First-principles data

ErPd₅As [P4/mmm, #123] | r2SCAN | bulk modulus B0: 151 GPa
GaAl₄P₅ [Cmc2₁, #36] | HSE06 | E_f: -0.69 eV per atom
YTc₃Si₂ [Cccm, #66] | r2SCAN+rVV10 | mean atomic volume: 16.2 Å3/atom
(10-11) Co₄Ge₃Sb₆Se₃ surface [R-3, #148], no spin | r2SCAN (remark: may be polar) | surface energy: 0.85 J m-2
cubic copper oxyselenite | r2SCAN+U | fully quasiharmonic direction-averaged coefficient of linear thermal expansion at 300 K (r²SCAN+U): 8.6 ×10⁻⁶ K⁻¹ | percentage of the positive CTE contribution offset by negative-Grüneisen modes at 300 K (r2SCAN+U): 3 %
cubic La2O3 [Ia-3] | HSE06 | calculated minimum direct band gap: 5.12 eV | calculated band gap with SOC: 4.93 eV | density ρ: 5.93 g/cm^3 | energy above the lowest-energy combination of other phases: -484 meV per atom [lab value: density 5.898 g/cm³ (cubic); La2O3 (C-form, Ia-3): optical gap 5.6 eV (film, onset of strong absorption, UV absorption edge)]
InGa12AlN14 [Pmm2], temperature: 300, bands: hse06, carriers: holes, doping: 19 | derived from HSE06 and from r2SCAN's bands fitted to HSE06's (with spin-orbit coupling) | calculated band gap with SOC: 2.54 eV
K₃ReN₃ [P6₃/m, #176] | r2SCAN | calculated bandgap energy: 0.30 eV
Nd₄Cd₁₅S₂₁ [P31m, #157] | r2SCAN | E_f: -1.16 eV per atom
L10 PtHg | PBEsol | magnetization M: 0.00 μB per atom
MgNiP₂O₇ [P1, #1] | r2SCAN+U | shear modulus μ: 62 GPa | Young modulus: 159 GPa
CdTiMoO₆ [P3, #143] | r2SCANh | calculated minimum direct band gap: 3.90 eV | calculated band gap with SOC: 3.79 eV | density ρ: 5.40 g/cm^3 | energy above the lowest-energy combination of other phases: 57 meV per atom
Ta3Ni2Ge [Fd-3m] | r2SCAN | mean atomic volume: 14.7 Å3/atom
BeSiS₃ [P4₂/mnm, #136] | HSE06 | calculated minimum direct band gap: 3.99 eV
Co₂Ti₁₀N₅I₃ [P-4m2, #115], wavelength: 555, thickness: 200 | r2SCAN | colour coordinate b*: 4 | CIELAB chroma: 9 | total solar absorptance of a smooth, flat surface: 53 % | daylight transmittance at a film thickness of 200 nm: 0.00 % | width of the hyperbolic energy window: 0.00 eV | difference in reflectivity between polarization directions at a wavelength of 555 nm: 4 points
GeWO₄ [Pna2₁, #33] | r2SCANh | static εr: 25.3
ilmenite-type NiMnO3 [R-3], (0001) surface | r2SCAN+U | surface energy: 1.05 J m-2
sodium iodate [Pnma, #62], temperature: 300 | r2SCAN | lattice contribution to the thermal conductivity at 300 K, maximized over direction (Boltzmann equation, r2SCAN functional): 1.71 W/(m K) | isotopically pure average lattice thermal conductivity at 300 K (r2SCAN, BTE): 1.58 W/(m K) | four-phonon (4ph) share of scattering among the phonons responsible for heat transport at 300 K from the Peierls–Boltzmann equation in r2SCAN: 15.0 % | r2SCAN BTE mean free path Λ50 at 50% thermal conductivity accumulation at 300 K: 8.2 nm | lattice thermal conductivity along the a axis at 300 K from the Boltzmann transport equation with r2SCAN: 1.49 W/(m K) | κL along b at 300 K (r2SCAN, phonon BTE): 1.71 W/(m K)
Sm8Bi3O9 [I-4m2] | r2SCAN+rVV10 | mean atomic volume: 20.1 Å3/atom
AlMoO3 [R3m], temperature: 300 | Boltzmann equation in PET-OMat, on a structure that the potential relaxed and DFT didn't (remark: without scattering by spins) | orientationally averaged κph at T = 300 K from the BTE with MLIP force constants: 52.83 W/(m K) | lattice thermal conductivity along the most conductive direction at 300 K from the Boltzmann transport equation with a machine-learned potential: 60.77 W/(m K) | smallest principal value of the MLIP-based BTE lattice thermal conductivity tensor at 300 K: 36.95 W/(m K) | anisotropy factor κ_lat(max)/κ_lat(min) at T = 300 K from the BTE with MLIP force constants: 1.64 | average lattice thermal conductivity without isotope scattering at 300 K from the Boltzmann transport equation with a machine-learned interatomic potential: 56.47 W/(m K) | κ_lat (a axis, 300 K, MLIP-BTE): 60.77 W/(m K)
Be₅Se₄S [P3m1, #156] | r2SCAN+rVV10 | bulk modulus B0: 84 GPa
(101) oP10-chromium tetraboride surface, no spin | r2SCAN | electron work function: 5.27 eV
Mg2NiO3 [P-3m1] | r2SCAN (remark: the magnetic order is undecided) | largest atomic magnetic moment: 1.64 μ_B | μ0M: 0.42 T | ferromagnetic stabilization energy relative to the lowest competing magnetic order: 0.0 meV per magnetic atom
cadmium tin arsenide [I-42d, #122], temperature: 300, grain: 50, mass of: Sn, mass: 72.6 | Boltzmann equation in PET-MAD, on a structure that the potential relaxed and DFT didn't, with Sn's mass set to 72.6 | average lattice thermal conductivity at 300 K from the Boltzmann transport equation (machine-learned potential, mass of one element changed): 8.96 W/(m K) | κL along the highest-κL direction with one element's mass modified (BTE, MLIP, 300 K): 9.07 W/(m K) | lowest directional κL at 300 K from the phonon Boltzmann transport equation using a machine-learning interatomic potential, with one element's mass modified: 8.90 W/(m K) | ratio of maximum to minimum directional lattice thermal conductivity at 300 K from the Boltzmann transport equation with a machine learning potential and a modified atomic mass for one element: 1.02 | average isotopically pure lattice thermal conductivity at 300 K (BTE, machine-learning potential, atomic mass of one element changed): 9.03 W/(m K) | mean relative phonon linewidth at 300 K (BTE, machine-learning potential, one element's mass changed): 1.46 %